DFT results

Fd-3m silicon host with selenium impurities at 3.12% occupancy of the Si site (1.5×10²¹ cm⁻³), neutral dopants in a periodic supercell, undoped r2SCAN lattice parameters by r2SCAN (remark: not checked against measurements) -> theoretical change in Eg due only to the lattice strain from the dopants 0.011 eV